DFT results

amorphous SiO₂ slab terminated with OH at an areal density of 4.1 nm⁻², etch step (*O)3SiCl + HCl(g) + H2O(g) → (*O)2SiCl2 + *OH + H2O(g) (HCl breaking the Si-O back bond, with H2O as the proton's relay), reacting Si initially has nearest neighbors O at 1.60, 1.62 and 1.64 Å and Cl at 2.04 Å and loses its bond to the one at 1.64 Å, 1.45 nm² cell
functional: HSE06-D3(BJ)//r²SCAN+rVV10
remark: not checked against measurements; one patch of a glass that a learned potential made; one site of one small amorphous model; the reference surface relaxed to a lower form; the surface is metastable, as it has a lower form
total binding energy of the two coadsorbed reactants relative to the free molecules and surface (negative if bound): -1.04 eV
E(separated products) − E(separated reactants): -0.92 eV
overall reaction energy at the best site identified (reactants and products both separated): -0.98 eV
ΔE (separated reactants → adsorbed products): -1.69 eV
desorption energy of the gas-phase product: 0.77 eV